r2SCAN+rVV10 run on Ga5Sb3S3 (Pmm2) finished: shear modulus = 22 GPa, elastic modulus (E) = 56 GPa
DFT-r2SCAN run on AgCuAl2O4 (P-6m2, hexagonal) finished: shear modulus = 72 GPa, elastic modulus (E) = 190 GPa